{"compound": "AlNa3H6", "space_group": "P21/c", "system": "conduction-band electrons", "method": "HSE06 with spin–orbit coupling", "highest power factor over relaxation time (300 K) [×10¹⁰ W/(m K² s)]": 2.7, "highest power factor over relaxation time (600 K) [×10¹⁰ W/(m K² s)]": 9.1, "highest power factor over relaxation time (900 K) [×10¹⁰ W/(m K² s)]": 23}
{"compound": "Ti2Ru3As2", "space_group": "R3m", "system": "electrons", "method": "HSE06 with spin–orbit coupling", "highest power factor over relaxation time (300 K) [×10¹⁰ W/(m K² s)]": 16, "highest power factor over relaxation time (600 K) [×10¹⁰ W/(m K² s)]": 42, "highest power factor over relaxation time (900 K) [×10¹⁰ W/(m K² s)]": 59}